First-principles data

Formula & Space group & Case & Method & Remark & Result \\
\hline
MgAs2O6 & P4_2/mnm & - & DFT (PBEsol) & doubtful & static dielectric constant κ 14.6 \\
KVO2S & P4mm & - & DFT (PBE) & - & calculated density 2.972 g/cm³; average nearest-neighbor distance 2.096 Å; lattice constant a 3.662 Å; cell parameter along the c axis 6.420 Å; average V-site bond length (5 nearest neighbors) 1.922 Å \\
MnP-type nickel germanide & - & +3.38% shear deformation between [001] and [010] & SCAN & doubtful: the k-mesh, or the interpolation on it, may be too coarse & density of electronic states g(E) within roughly 0.2 eV on either side of the Fermi level 0.298 states/eV per atom \\
Mg2PCl & R3m & under biaxial strain of -2.4% in the (0001) plane & HSE06@PBE & - & computed E_g (direct) 0.970 eV \\
BiSbSe4 & P-6m2 & - & DFT (PBEsol) & - & density of electronic states g(E) within roughly 0.2 eV on either side of the Fermi level 0.627 states/eV per atom \\
ordered Sn0.125Ge0.25Si0.625 & P3m1 & under biaxial strain of -0.8% in the (0001) plane & rev-vdW-DF2 & - & computed band gap E_g 0.00 eV \\
K2WAgBr6 & Fm-3m & - & PET-OMat-S (machine-learned potential) & without LO-TO splitting & maximum zone-center phonon frequency (no LO-TO splitting) 197 1/cm \\
Ag3Cu5O4 & Cm & -0.8% uniaxial deformation along [001] & DFT (PBEsol) & - & lattice constant a 6.310 Å; lattice parameter b 5.995 Å; cell parameter along the c axis 9.097 Å; calculated density 6.921 g/cm³; average nearest-neighbor distance 1.885 Å; shortest center-to-vertex distance in the O coordination polyhedron 1.801 Å \\
MnFe4Pt2Pd3 & Pm & - & r2SCAN meta-GGA & - & magnetic moment per atom 1.85 μB/atom \\
Ca2SbTaO6 & I4/m & under an applied pressure of 6 GPa & DFT (PBE) & - & hole eff. mass (directional harmonic avg.) 0.370 m_0 \\
beta-yttrium disilicate & C2/m & +1.12% shear deformation between [010] and [100] & PBEsol0 & - & computed E_g (direct) 7.143 eV \\
cubic Y2O3 & Ia-3 & - & DFT (PBE) & - & average electron effective mass 0.54 m_0 \\
Hf3S5Se & - & 2D slab, biaxial in-plane strain ε = +1.5% & HSE06 hybrid DFT & - & ionisation energy 6.83 eV \\
Ti2Si3C5 & R3m & +1.6% uniaxial deformation along [1-100] & r2SCAN meta-GGA & doubtful & hole eff. mass (directional harmonic avg.) 0.725 m_0 \\
KLaCr2O6 & P4/mmm & at 4 GPa & DFT-LDA & - & magnetic moment per atom 0.40 μB/atom \\
Sr2HfTiO6 & P4/mmm & +3% uniaxial strain along [100] & DFT (PBE) & - & hole eff. mass (directional harmonic avg.) 1.280 m_0 \\
In2VCS & P-6m2 & - & DFT (PBEsol) & - & calculated density 5.810 g/cm³; average nearest-neighbor distance 2.415 Å; lattice constant a 3.417 Å; cell parameter along the c axis 9.174 Å; average In-site bond length (4 nearest neighbors) 2.715 Å \\
LiGaAs2O7 & C2 & - & PET-OMat-S (machine-learned potential) & - & volume per atom 11.9 Å³ per atom \\
AlB2N3 & Cm & under biaxial strain of -1.2% in the (001) plane & MS2 & - & computed E_g (direct) 4.092 eV \\
Sr2OCl2 & Cmmm & - & SevenNet-0 (machine-learned potential) & - & volume per atom 24.5 Å³ per atom \\
MoIrGe2 & P2_1 & - & rSCAN & - & volume per atom 15.2 Å³ per atom \\
Hf2AgCd & P4mm & under biaxial strain of +1.5% in the (001) plane & DFT (PBE) & - & density of electronic states g(E) within roughly 0.2 eV on either side of the Fermi level 0.324 states/eV per atom; Fermi-surface average of v_F 5.322 10⁵ m/s; E_strain 2.254 meV atom⁻¹; mean in-plane normal stress in the tension-positive convention 1.244 GPa \\
PbZn2N2 & P-3m1 & - & DFT (PBE) & - & calculated density 8.497 g/cm³; average nearest-neighbor distance 2.239 Å; lattice constant a 3.546 Å; cell parameter along the c axis 6.568 Å; average Pb-site bond length (6 nearest neighbors) 2.810 Å \\
Mg2CdZnO4 & P4/mmm & under biaxial strain of -1% in the (110) plane & DFT (PBE) & - & E_strain 1.908 meV atom⁻¹; mean in-plane normal stress in the tension-positive convention -2.769 GPa \\